{"compound": "Ir(111), with a quarter layer of O in fcc hollows (2×2)", "system": "surface Ir atom (bonded to 9 Ir, and to F of the adsorbate; 1.3 Å below the adsorbate-free surface's top heavy atom) beside reacted HF (split into F (on Ir) and H (on O)), coverage 0.98 per nm²", "method": "RPBE ΔSCF on r2SCAN+rVV10 geometries", "remark": "its lab check passed, but had no case like this; other products may be lower", "Ir 4f7/2 XPS peak position on a Fermi-referenced binding-energy scale calibrated with one measured line [eV]": 60.71, "Ir 4f7/2 binding energy shift relative to the substrate peak [eV]": -0.10}